Computed values

gaseous Ta(C5Me5)2H3, from the crystal with space group P21/c, 8 formula units per primitive cell | rev-vdW-DF2 | electric dipole moment 2.57 D | mean Ta–C bond distance 2.412 Å
AlHCp adsorbed on Al/Cu-terminated η2-CuAl(001) (axes b < c < a) | optB88-vdW//rev-vdW-DF2 (remark: the same calculation in rev-vdW-DF2 missed its lab check) | formation energy (reference species: Al(s), CH$_4$(g), H$_2$(g)) 4.64 eV
OH-terminated α-cristobalite SiO$_2$(101) with 4.9 single Si-OH groups per nm², band of the bend of OH bonded to Si (the higher in wavenumber of 2 such; one mode per cell) at the reacting site before the step O-Hf(C5H5)2Cl* + H2O → O-Hf(C5H5)2(OH)* + HCl (earlier: HfCp2Cl2 binds at O-H and loses Cl as HCl), 1.6 nm² cell | r2SCAN+rVV10 (remark: such values missed their lab check in r2SCAN+rVV10) | ω$_{harm}$ 1023 cm-1 | harmonic frequency of the deuterated isotopologue (D replacing H) 781 cm-1
one Pd atom filling a single Al vacancy 2.1 Å beneath the Al/Co-terminated (110) facet of CoAl | rev-vdW-DF2 (remark: this method missed its lab check on pure metals; magnetic, but relaxed without spin) | substitutional formation energy E$_{form}$ (Pd supplied by solid palladium, Al removed to solid aluminum) 1.98 eV | segregation energy ΔE$_{seg}$ referenced to a like site 4.1 Å beneath the surface (negative values favour this site) -0.11 eV
4H-SiC(0001), with one OH on each top Si atom, ordered monolayer of the aminosilane C14H16F17NSi (O-H* + R-SiMe2(NMe2) → O-SiMe2R* + HNMe2, R = 1H,1H,2H,2H-perfluorodecyl), 2.04 molecules per nm², 1 per cell | rev-vdW-DF2 (remark: this kind of calculation missed its lab check; on the hexagonally stacked one of this polytype's two terraces; such changes were mostly too negative; the uncoated slab has two close forms, which differ in work function; the reference surface relaxed to a lower form) | change in work function after coating, taken as the vacuum-level step with band bending neglected 0.23 eV
glassy Si$_4$O$_5$N$_2$, one H2 molecule, at one cell's bottleneck, in a ring of 7 Si, 4 N and 3 O atoms, centred 2.22 Å from the nearest atom of the undisturbed glass, closest contact H to O 2.25 Å, at the transition state | r2SCAN+rVV10 (remark: a learned potential made the glass) | harmonic wavenumber ν̃ of the highest-frequency guest mode in a rigid glass matrix 4400 cm-1 | 2nd highest harmonic vibrational wavenumber of the guest in the rigid glass 720 cm-1 | 3rd highest harmonic normal-mode frequency of the gas species with the glass network fixed 560 cm-1 | 4th highest harmonic vibrational wavenumber of the guest in the rigid glass 420 cm-1 | 5th highest harmonic vibrational wavenumber of the guest in the rigid glass 280 cm-1
adsorbed Co(CO)$_3$(NO) splitting into adsorbed Co(CO)$_2$(NO) and adsorbed CO on the Si-terminated (111) facet of CoSi$_2$, precovered with 5.4 CH$_3$ nm⁻², 1.12 nm² cell | RPBE//rev-vdW-DF2 (remark: the surface itself rearranges; the reactant is unbound in this method, so this means little) | forward activation barrier from the adsorbed reactant 0.87 eV
In dangling bond (back-bonded to two P and one O) near the Al$_2$O$_3$/In-terminated InP(001) interface, 0.4 Å into the InP from interface 2, the lower cation-terminated (001) face of InP against Al2O3, total charge 0, reaction: In-H + H′2 → In-H′ + HH′ | HISS + transition-state theory with a kT/h prefactor (remark: one path at one site in one model; not checked against measurements) | order of magnitude, log10(k/s⁻¹), of the forward rate with zero-point vibrational energy correction at 125 °C 3.4 | order of magnitude, log10(k/s⁻¹), of the forward rate with zero-point vibrational energy correction at 400 °C 7.5
gas-phase dissociation ScH(NEtMe)2⁻ → ScH(NEtMe) + NEtMe⁻ | ωB97M-V//ωB97X-D3(BJ) (remark: not checked against measurements) | E$_{diss}$ at 0 K 3.44 eV
reaction Ir(MeCp)(cod)* + O* → Ir(cyclo[C(CH2)CHCHCHCH])(cod)* + OH* on Ir(111), cod: 1,5-cyclooctadiene | harmonic transition-state theory on r2SCAN+rVV10//rev-vdW-DF2 (remark: the same calculation in rev-vdW-DF2 missed its lab check on barriers; an adsorbate's ring lies on the surface, and has nearly left its metal) | 300 °C reverse rate constant per site at unit coverages, log10(k/s⁻¹) -19.9
reactant complex of the gas-phase protolysis Ta((CH3)3CN)(N(CH3)2)3 + H2O2 → Ta((CH3)3CN)(N(CH3)2)2(OOH) + HN(CH3)2, singlet | ωB97X-D3(BJ) | distance between the Ta and N atoms whose bond is broken in the reaction 2.11 Å | Mayer bond order (MBO) of the Ta–N bond cleaved during the reaction 0.77 | distance between the H and O atoms whose bond is broken in the reaction 1.04 Å | Mayer bond order (MBO) of the H–O bond cleaved during the reaction 0.81 | tantalum–oxygen distance for the bond that the reaction forms 2.54 Å | Mayer bond order for the tantalum–oxygen bond established in the course of the reaction 0.25
chlorine-covered 2×1 silicon (001) surface, band of the symmetric Si-Cl stretch of Cl bonded to Si (mixed with the Ge-Si stretch of Si bonded to three Cl and Ge; one mode per cell) at the reacting site after the step SiCl2(g) + Cl* → SiCl3* (at a surface Ge atom next to Si), 2.4 nm² cell | PBEsol (remark: the product may have lower forms) | ω$_{harm}$ 498 cm-1
Ti (space group P6$_3$/mmc), substitutional Cd atom | r2SCAN (remark: not checked against measurements) | solution energy of Cd relative to bulk Cd 0.16 eV
amorphous indium gallium zinc oxide with an atomic ratio of In:Ga:Zn = 3:1:1, Ga atom (bonded to 4 O at 1.81 to 1.88 Å), defect-free, quenched sample 8 | HSE06 on r2SCAN geometries (remark: such values missed their lab check; a learned potential made the glass) | ⁷¹Ga C_Q -15.1 MHz
Co diffusing along the Cu(111)/TiN(111) CSL interface (Ti termination), matched at 4:3 surface cells, rotated by 30°, TiN strained by -2.4% and -2.4% | RPBE (remark: the same calculation in r2SCAN missed its lab check; an idealized interface) | relative stability of substitutional Co (energy above the lowest-energy Co state there) 0.00 eV
titanium nitride (TiN) (space group Fm$\bar{3}$m), (100) cleavage with Cr replacing Ti atoms at the fracture plane, 2.79 Cr per nm² or 1 per 4 primitive cells of the plane, neutral cell, cut between atomic planes 2.12 Å apart, with Ti and N outermost on both sides, with Cr in the crystal before cleaving | r2SCAN | Bader charge on Cr 1.56 e | nearest Cr–N separation 2.089 Å | Cr magnetic moment 2.33 μB | expansion perpendicular to the sheet 0.01 Å
Al3V (space group I4/mmm), antisite disorder, D022 structure, long-range order parameter 0.75, where 1 is ordered and 0 random, begun with parallel moments, atoms at rest, averaged over directions | LDA + Kubo-Greenwood on PBEsol geometries (remark: not checked against measurements; unreliable and perhaps mostly an artifact, as the method gives even the perfect crystal a sizable resistivity; the host has few or slow carriers, so it may be off severalfold) | spin-up residual resistivity (spin parallel to the initial moments) 500 μΩ-cm | residual resistivity ρ_↓ of the spin channel antiparallel to the initial magnetic moments 500 μΩ-cm
tungsten selenide (WSe$_2$), tungsten recoil atom, 2H polytype, bonded to 6 Se, 150-atom cell at 0 K, at r2SCAN+rVV10's lattice, kicked about 3° off the line of one of its bonds, away from that neighbour, 42° from pointing at a bonded neighbour, 47° from the c axis, on a line that passes 1.4 Å from the Se atom 3.9 Å ahead | r2SCAN molecular dynamics (remark: not checked against measurements; run without spin, though a magnetic state lies lower) | stored defect energy after relaxation (24.8 eV PKA) 9.78 eV
gas-phase conversion of Ta(CH$_3$)$_2$Cl$_2$F to Ta(CH$_3$)Cl$_2$F$_2$ via protonolysis by HF with release of CH$_4$ | ωB97X-D3(BJ) | 298 K reaction entropy at 1 bar -0.8 J/(mol K) | zero-point energy difference (products minus reactants) 5.1 kJ mol⁻¹
baddeleyite (O$_2$Zr), La incorporated on the Zr sublattice neighboring La incorporated on the Zr sublattice, charge -1, spin 1/2, about C1 symmetry, nucleus: Zr with 7 O at 2.07 to 2.20 Å, 2.18 Å from the atom with the most spin | DD-PBE0 on HSE06 geometries (remark: this charge is never the stable one; the isotropic part lacks core polarization) | ⁹¹Zr anisotropic hyperfine coupling constant b (A∥ = a + 2b) -0.58 MHz
gaseous SiMe2(iPr), name: isopropyldimethylsilicon | binary-encounter-Bethe (BEB) theory on G0W0 levels//ωB97X-D3(BJ) (remark: not checked against measurements) | total electron ionization cross section at 50 eV 18.8 Å² | total electron ionization cross section at 70 eV 19.4 Å² | total electron ionization cross section at 100 eV 18.5 Å² | total electron ionization cross section at 200 eV 14.3 Å² | total electron ionization cross section at 500 eV 8.15 Å² | total electron ionization cross section at 1000 eV 4.89 Å²
(0001) surface of β-Si$_3$N$_4$ with 6.0 F/nm² and 6.0 NH/nm², C atom (bonded to 3 H and Al; one of 2 alike) of intact adsorbed AlMe2Cl, coverage 0.67 per nm² | r2SCAN ΔSCF on r2SCAN+rVV10 geometries (remark: its lab check passed, but had no case like this) | C 1s core-level binding energy (CLBE, from the surface's pre-adsorption vacuum level, aligned to one measured peak) 288.48 eV
pristine monoclinic HfO$_2$($\bar{1}$11), C atom (in C12H10Co2O6; bonded to O and Co; one of 4 alike) of reacted dicobalt hexacarbonyl tert-butylacetylene (rearranged), coverage 0.76 per nm² | PBEsol ΔSCF on r2SCAN+rVV10 geometries (remark: its lab check passed, but had no case like this; other products may be lower; less sure, as electrons probably drifted into a level that the hole pulls down) | C 1s core-level binding energy (CLBE, from the surface's pre-adsorption vacuum level, aligned to one measured peak) 293.14 eV
clean W(110) surface, one impact of a neutral 25 eV Ne atom, incident along the normal, on a line that passes 0.87 Å from W at the top and 0.84 Å from W 2.1 Å below the top, slab at 0 K, depths below the host's highest atom, negative above it | r2SCAN molecular dynamics (remark: one trajectory, not a mean) | kinetic energy carried by the projectile 0.8 fs into the trajectory 25.01 eV | kinetic energy carried by the projectile 5 fs into the trajectory 24.94 eV | kinetic energy carried by the projectile 9.3 fs into the trajectory 24.63 eV | kinetic energy carried by the projectile 13.5 fs into the trajectory 22.82 eV | kinetic energy carried by the projectile 18.3 fs into the trajectory 11.03 eV | kinetic energy carried by the projectile 20.5 fs into the trajectory 6.28 eV
a single F adatom on Ru(10-10) | transition-state theory on r2SCAN+rVV10 with PBEsol's prefactor (remark: this method missed its lab check on barriers; the slab's magnetism may be an artefact) | hop frequency per pathway in the second easiest direction at 25 °C 1400 s⁻¹ | hop frequency per pathway in the second easiest direction at 100 °C 120000 s⁻¹ | hop frequency per pathway in the second easiest direction at 250 °C 2.1e+07 s⁻¹ | hop frequency per pathway in the second easiest direction at 400 °C 3.7e+08 s⁻¹
WSi$_2$(112) surface reaction SiH$_2$Cl$_2$* → SiHCl$_2$* + H* (tetragonal structure, Si-terminated slab, 14.5 at./nm² of preadsorbed Si), 1.24 nm² cell | harmonic transition-state theory on r2SCAN+rVV10//rev-vdW-DF2 (remark: the same calculation in rev-vdW-DF2 missed its lab check on clean surfaces' barriers; the surface itself rearranges; the layer rearranges into a lower form than its reference; an adsorbed state may be short-lived; the search may have missed a lower arrangement of the layer) | log10 k$_{fwd}$ (s⁻¹) at 200 °C 8.2 | log10 k$_{fwd}$ (s⁻¹) at 300 °C 8.8 | log10 k$_{fwd}$ (s⁻¹) at 400 °C 9.2
gas-phase conversion of SiHCl$_3$ to SiBrCl$_3$ via protonolysis by HBr with release of H$_2$ | transition-state theory with Eckart tunneling on PBE0-D3(BJ)//ωB97X-D3(BJ) (remark: the same calculation in ωB97M-V missed its lab check on rates) | base-10 logarithm of the limiting high-pressure rate constant k$_∞$ in cm³ molecule⁻¹ s⁻¹ at 100 °C -35.2 | base-10 logarithm of the limiting high-pressure rate constant k$_∞$ in cm³ molecule⁻¹ s⁻¹ at 200 °C -30.5 | base-10 logarithm of the limiting high-pressure rate constant k$_∞$ in cm³ molecule⁻¹ s⁻¹ at 300 °C -27.4 | base-10 logarithm of the limiting high-pressure rate constant k$_∞$ in cm³ molecule⁻¹ s⁻¹ at 400 °C -25.2
the gas-phase ligand exchange TiF4 + Ga(CH3)3 → Ti(CH3)F3 + Ga(CH3)2F | r2SCAN-D4//ωB97X-D3(BJ) (remark: not checked against measurements; DFT didn't confirm the whole path) | singlet TS enthalpy at 298 K with respect to the isolated reactants (step 1 of 2) -9.1 kJ mol⁻¹
beta-Ga$_2$O$_3$, Li incorporated on the Ga sublattice neighboring an O vacancy, charge +2, spin 1, on the Ga site with 4 O at a mean 1.84 Å and the O site with 3 Ga at a mean 1.91 Å, about Cs symmetry, nucleus: Ga with 6 O at 1.94 to 2.12 Å, 3.45 Å from the atom with the most spin, mean of 2 alike | PBEsol on HSE06 geometries | C$_Q$(⁶⁹Ga) -19.5 MHz | Voronoi spin population of the atom -0.001 electrons
calcium fluoride (CaF$_2$) (space group Fm$\bar{3}$m), Y incorporated on the Ca sublattice, net spin 1 μB at charge 0 and 0 μB at charge -1, in a metastable form at charge 0 | HISS (remark: one charge is never the lowest (negative U); such values missed their lab check) | spectral width of the emission at T = 0 K (h⁺ capture, initial q = -1) 0.59 eV
(111) facet of MgO, hydroxylated to 13.1 bridging OH per nm², Cl atom (in Cl3Ti; bonded to Ti; accepting an H bond from O; Cl-Ti 2.29 Å; one of 2 alike) of the adsorbed product of the step O-H* + TiCl4 → O-TiCl3* + HCl, coverage 1.09 per nm² | r2SCAN ΔSCF on r2SCAN+rVV10 geometries (remark: not checked against measurements; the product may have lower forms) | ΔBE(Cl 2p3/2) vs. Cl bonded to Ti in TiCl$_4$(g) -4.97 eV | Cl 2p3/2 CLS in the initial-state approximation, relative to Cl bonded to Ti in isolated TiCl$_4$ molecules -4.10 eV | Cl 2p3/2 BE shift due to final-state effects, referenced to Cl bound to Ti in TiCl$_4$ vapor -0.87 eV
gas-phase dissociative electron attachment e⁻ + Zr(OMe)4(SMe2) → Zr(OMe)4⁻ + Me2S | PBE0-D3(BJ)//ωB97X-D3(BJ) (remark: not checked against measurements) | 0 K thermochemical limit for the reaction 0.88 eV